With MS2, we obtain for NbMo in Pm-3m a mean density of states in a window of roughly ±0.2 eV centred on E_F of 0.572 states/eV per atom and an average Fermi velocity of 8.562 10⁵ m/s.